Compound	Space group	System	Method	Remark	Result
Fe2Pd3Ni	C2/m	-	DFT-PBEsol	-	average DOS within approximately ±0.2 eV of the Fermi level 0.922 states/eV per atom; spin polarization near the Fermi level -67.78 %; maximum local spin moment 2.980 μ_B
Fe3GeO4	I-42m	-	DFT (LDA)	not the ground state	average DOS within approximately ±0.2 eV of the Fermi level 0.650 states/eV per atom; spin polarization near the Fermi level -99.99 %; maximum local spin moment 3.689 μ_B
Ti2MnIn	P4/mmm	-	DFT-r2SCAN	-	average DOS within approximately ±0.2 eV of the Fermi level 0.417 states/eV per atom; average v_F 2.586 10⁵ m/s
Mn2RuZnC	P4/mmm	-	vdW-DF-cx	not the ground state	average DOS within approximately ±0.2 eV of the Fermi level 0.850 states/eV per atom; spin polarization near the Fermi level -31.12 %; maximum local spin moment 1.963 μ_B
La3Se4	R-3m	-	r²SCAN+rVV10	-	average DOS within approximately ±0.2 eV of the Fermi level 0.320 states/eV per atom; G_H 13.58 GPa; isotropic Young's modulus in the Voigt–Reuss–Hill (VRH) scheme 35.86 GPa; elastic stiffness constant C11 76.91 GPa; elastic stiffness constant C12 26.08 GPa; elastic stiffness constant C13 19.24 GPa
Ca2Au5Al2	P4/mmm	+1% biaxial strain in the (100) plane, other dimensions held	SG4	doubtful	average DOS within approximately ±0.2 eV of the Fermi level 0.416 states/eV per atom
sulphur	I4/mmm	at 1 GPa	DFT (LDA)	-	average DOS within approximately ±0.2 eV of the Fermi level 0.319 states/eV per atom; average v_F 8.960 10⁵ m/s
HgTcF6	C2/m	-	MGGAC	doubtful: the average over energy may be far from the value at the Fermi level itself, and can even change the other way	average DOS within approximately ±0.2 eV of the Fermi level 0.977 states/eV per atom
Ti2InN	P63/mmc	-	v2-sregTM	-	average DOS within approximately ±0.2 eV of the Fermi level 0.553 states/eV per atom
MgLaNi2Ga2	P-3m1	+2.4% biaxial strain in the (0001) plane	vdW-DF3-opt2	-	average DOS within approximately ±0.2 eV of the Fermi level 0.663 states/eV per atom; mean in-plane stress σ_∥ (positive = tensile) 4.349 GPa
W5Ag3	C2/m	-	LAK	-	average DOS within approximately ±0.2 eV of the Fermi level 0.636 states/eV per atom
CaYCo2Al	Imm2	-	vdW-DF-cx	-	average DOS within approximately ±0.2 eV of the Fermi level 0.771 states/eV per atom
BaFeN3	Pmc21	-	LAK	-	average DOS within approximately ±0.2 eV of the Fermi level 0.198 states/eV per atom
TaTi2S2Se4	Cm	-	rVV10	-	average DOS within approximately ±0.2 eV of the Fermi level 0.480 states/eV per atom; G_H 25.64 GPa; isotropic Young's modulus in the Voigt–Reuss–Hill (VRH) scheme 63.45 GPa; ν (Hill average) 0.237
ordered Nb2W2.5Mo0.5	P4/mmm	-	WC	-	average DOS within approximately ±0.2 eV of the Fermi level 0.503 states/eV per atom
Au5Zn	P-62m	-1.5% uniaxial strain along [0001], other dimensions held	TM	-	average DOS within approximately ±0.2 eV of the Fermi level 0.276 states/eV per atom